Simulation summary

According to B2GP-PLYP-D3(BJ)//ωB97X-D3(BJ), gaseous MnF2⁻ (quintet, anion of: manganese difluoride) (remark: spin-contaminated) has an electronic energy of the septet relative to the quintet of 0.29 eV.
At the B2GP-PLYP-D3(BJ)//ωB97X-D3(BJ) level, gaseous W(PF3) (name: (trifluorophosphine)tungsten) (remark: a ground state's spin is unsure) shows an electronic energy of the septet relative to the quintet of 0.15 eV.
According to r²SCAN-D4//ωB97X-D3(BJ), gaseous W(PH3) (name: (phosphine)tungsten) (remark: a ground state's spin is unsure; the neutral has a lower form) has an electronic energy of the septet relative to the quintet of -0.36 eV.
According to r²SCAN-D4//ωB97X-D3(BJ), gaseous MnBr2⁺ (quintet, cation of: manganese dibromide) has an electronic energy of the septet relative to the quintet of 0.33 eV.
At the r²SCAN-D4//ωB97X-D3(BJ) level, gaseous Mn(allyl)2⁻ (quintet, anion of: bis(allyl)manganese) (remark: a ground state's spin is unsure) shows an electronic energy of the septet relative to the quintet of 0.33 eV.
At the ωB97M-V//ωB97X-D3(BJ) level, gaseous Mo(OMe)⁻ (quintet, anion of: methoxomolybdenum) shows an electronic energy of the septet relative to the quintet of 0.31 eV.
At the r²SCAN-D4//ωB97X-D3(BJ) level, gaseous FeCl3⁺ (quintet, cation of: iron trichloride) (remark: a ground state's spin is unsure) shows an electronic energy of the septet relative to the quintet of 0.11 eV.
At the PBE0-D3(BJ)//ωB97X-D3(BJ) level, gaseous FeOBr⁺ (quintet, cation of: bromooxoiron) shows an electronic energy of the septet relative to the quintet of 0.41 eV.